Computed values

Calculations on a (0001) slab of alpha-quartz germanium oxide [P3$_{2}$21] (film thickness 7.7 Å) with DFT (PBE) yield an IP of 8.2 eV.
Calculations on CdZn2O3 [P3m1] with DFT (PBE) yield a lattice parameter a of 3.368 Å and a c of 8.444 Å.
With DFT (r2SCAN), we obtain for the point defect $\mathrm{B_{N}}$ (next to 2 Hf and 4 Zr) in ordered Hf$_{0.5}$Zr$_{0.5}$N [P4/mmm] (1 in every 16 substituted) (remark: doubtful) a substitution energy E$_{sub}$ of 2.1 eV.
With PBE+D3, we obtain for ilmenite-type zinc metagermanate [R-3] (remark: doubtful: it includes the strain energy of another functional's geometry) an E$_{form}$ of -1.6 eV per atom.
With DFT (PBEsol), we obtain for NbSiAs [P4/nmm] a D(E) averaged from about 0.4 eV below to about 0.4 eV above E$_{F}$ of 0.235 states/eV per atom.
Calculations on ordered Sn$_{0.125}$Ge$_{0.125}$Si$_{0.75}$O$_{2}$ [Fmmm] with SevenNet-l3i5 (machine-learned potential) yield a G$_{VRH}$ of 156.9 GPa, an E$_{Hill}$ of 393.3 GPa, a maximum phonon frequency at Γ (simulation cell) of 902.5 cm^-1 and an alloy formation enthalpy from the Pmmm parent compounds GeSi$_{3}$O$_{8}$ and SnSi$_{3}$O$_{8}$ of 0.733 meV per atom.
Calculations on AuCuIn$_{2}$ [P-3m1] with DFT (PBEsol) yield an E$_{form}$ of -0.1 eV per atom.
With DFT (PBEsol), we obtain for a (010) slab of indium(II) telluride (InTe) [C2/m] (film thickness 8.8 Å) an electron affinity (EA) of 4.5 eV.
Calculations on the point defect $\mathrm{Pd_{Au}}$ in SrAuSi$_{3}$ [I4mm] (ε$_{biaxial}$ = +0.75%, strain plane (001) in the ordered-cell basis, doping level 1/9) with DFT (PBEsol) yield a D(E) averaged from about 0.4 eV below to about 0.4 eV above E$_{F}$ of 0.273 states/eV per atom.
Calculations on CsLaSi$_{4}$ [C222$_{1}$] with DFT (PBEsol) yield an E$_{form}$ of -0.2 eV per atom.
With DFT (PBEsol), we obtain for the point defect $\mathrm{H_{i}}^{×}$ in moncheite (platinum ditelluride) (Pt-rich environment, 27 atoms per supercell) (remark: doubtful: it includes the strain energy of another functional's geometry) an energy of formation of 0.5 eV.
With r2SCAN+rVV10, we obtain for the point defect $\mathrm{V_{Sn}}^{×}$ in a sheet of Sn$_{2}$ZrPtS$_{4}$Se$_{4}$ (36-site supercell) a theoretical maximum gap around the Fermi energy of 0.727 eV and a theoretical E$_{LUMO}$ − E$_{HOMO}$ of 0.727 eV.
With MACE-MPA-0 (machine-learned potential), we obtain for zinc diselenite (ZnSe$_{2}$O$_{5}$) [Pbcn] an E$_{form}$ of -1.1 eV per atom. When ZnSe2O5 (Pbcn) is measured, the formation enthalpy is -888.3 kJ/mol (298 K, approximate, derived from dissolution enthalpy, acid solution calorimetry).
With DFT (PBE), we obtain for a (11-20) slab of ordered In$_{0.2}$Ga$_{0.8}$P$_{0.6}$As$_{0.4}$ [R3m] (film thickness 4.0 Å) a theoretical smallest valence-to-conduction band gap at the same k-point of 1.994 eV.
With DFT (r2SCAN), we obtain for the point defect $\mathrm{As_{Se}}$ (next to 4 Pb and 2 Sn) in PbSn$_{4}$Se$_{5}$ [I4/mmm] (dopant: As, 20%) (remark: doubtful) a total spin moment per cell of 0.000 μB and a maximum site-projected spin moment of 0.000 μB.
Calculations on TiWO5 [Pmn21] with MACE-MPA-0 (machine-learned potential) yield a G$_{VRH}$ of 59.46 GPa and an E$_{Hill}$ of 157.1 GPa.
With DFT (r2SCAN), we obtain for the point defect $\mathrm{Sb_{Zr}}$ in barium zirconium oxide (BaZrO$_{3}$) [I4/mcm] (1 in every 6 substituted) (remark: doubtful) a total spin moment per cell of 0.111 μB and a maximum site-projected spin moment of 0.020 μB.
With PBE+D3(BJ), we obtain for a 2D sheet of ordered GaTe$_{0.5}$Se$_{0.5}$ [P-3m1] (layer count 1) (remark: doubtful) an IP of 5.1 eV.
With PBE+D3(BJ), we obtain for a 2D sheet of ordered GaTe$_{0.25}$Se$_{0.75}$ [P2/m] (2 layers thick) an electron affinity (EA) of 4.2 eV.
With DFT (r2SCAN), we obtain for a (0001) slab of Fe$_{3}$Co$_{2}$ [R-3m] (film thickness 4.1 Å) (remark: doubtful: it includes the strain energy of another functional's geometry) an E$_{surf}$ of 2.8 J m⁻².
With DFT (PBEsol), we obtain for a (100) film of Ga2O3 (about 12 Å thick, with Al for the outermost Ga) a theoretical band-gap energy of 2.6 eV.
With DFT (PBEsol), we obtain for a film with its surfaces parallel to the (001) planes of nickel monosilicide (NiSi) (around 11 angstroms thick, outermost silicon swapped out for germanium) an electron work function of 4.5 eV.
Calculations on Si$_{8}$GeCSn$_{6}$ [Amm2] with DFT (PBE) yield a mass per unit volume of 4.395 g/cm3, an average nearest-neighbour interatomic distance of 2.371 Å, a lattice parameter a of 8.104 Å, a lattice parameter b of 8.252 Å, a c of 11.54 Å and a mean interatomic distance between germanium and its 4 nearest neighbouring atoms of 2.596 Å.
With DFT (PBE), we obtain for a (100) slab of Mg$_{6}$SiGe$_{2}$ [Immm] (film thickness 4.5 Å) an E$_{surf}$ of 0.7 J m⁻².